trigonal RbMgSbCl₆ [P312] by r2SCAN+rVV10 (remark: doubtful) => average electron effective mass 1.37 m₀
rhombohedral LiInO₂ [R-3m] by r2SCAN => average electron effective mass 0.36 m₀
orthorhombic GaBiO₄ [Cmmm] by HSE06 => average electron effective mass 0.15 m₀
trigonal Sr₃Se₂Te [P-3m1] by SOGGA => average electron effective mass 0.35 m₀
trigonal RbLiCdO₂ [P3m1] by r2SCAN => average electron effective mass 0.32 m₀
monoclinic In₂Ga₂S₂TeSe [Pm] by LDA => average electron effective mass 0.27 m₀
monoclinic Na₃LiBe₂S₄ [Cm] by optB88-vdW => average electron effective mass 0.34 m₀
monoclinic Cd₂TiO₄ [C2/m] by r2SCAN => average electron effective mass 0.40 m₀
cubic K₂PbZnF₆ [Fm-3m] by PBEsol => average electron effective mass 0.68 m₀
Be2Ge2PAs3 [C2] by HSE06 => average electron effective mass 0.32 m₀
monoclinic Cu₃In₂GaO₆ [C2/m] by PBEsol => average electron effective mass 0.48 m₀
CuAgZnGeS4 [I-4] by LDA (remark: doubtful: the gap is so narrow that the bands may be inverted) => average electron effective mass 0.08 m₀
cubic LiTaOsSi [F-43m] by r2SCAN => average electron effective mass 0.33 m₀
tetragonal Cs₄Sr₄AsPBi₂ [I4mm] by r2SCAN+D3(BJ)+SOC => average electron effective mass 0.22 m₀
rhombohedral RbKBaSrBr₆ [R3] by MS-PBEl => average electron effective mass 0.42 m₀
orthorhombic Be₂PdO₄ [Cmmm] by SCAN+rVV10 => average electron effective mass 0.64 m₀
NSe2O [P-1] by r2SCAN+D3(BJ) => average electron effective mass 1.66 m₀
tetragonal RbLiHgSe₂ [I-4m2] by r2SCAN => average electron effective mass 0.17 m₀
tetragonal SrPbCl₄ [P4/mmm] by optB88-vdW => average electron effective mass 0.44 m₀
trigonal Mg₂CdZn₃O₆ [P3m1] by LDA => average electron effective mass 0.24 m₀
tetragonal Rb₂Na₂STe [P4mm] by PBEsol => average electron effective mass 0.24 m₀
CsGeSbCl6 [P312] by mTASK (remark: doubtful) => average electron effective mass 1.58 m₀
tetragonal MgHgSi₂P₄ [I-4] by r2SCAN => average electron effective mass 0.27 m₀
monoclinic Ba₂Sr₂CaO₅ [Cm] by PBEsol (remark: doubtful) => average electron effective mass 0.53 m₀
monoclinic Li₂AcAlSe₃S [Cm] by PBEsol => average electron effective mass 0.60 m₀
N2IBrCl2 [P-1] by HSE06+D3(BJ) => average electron effective mass 1.50 m₀
trigonal NiRe₂O₈ [P-3m1] by rVV10 (remark: doubtful) => average electron effective mass 5.66 m₀
tetragonal RbMg₄Sb₃ [P4/mmm] by LDA => average electron effective mass 0.36 m₀
AlGa3O4 [P1] by vdW-DF2 => average electron effective mass 0.24 m₀
Na2LiZr3Rh3Sn3 [Imm2] by r2SCAN (remark: doubtful) => average electron effective mass 1.88 m₀
Lu2C3N6 [C2/m] by r2SCAN => average electron effective mass 0.76 m₀
monoclinic Ga₄Se₃STe₂ [Cm] by LDA => average electron effective mass 0.31 m₀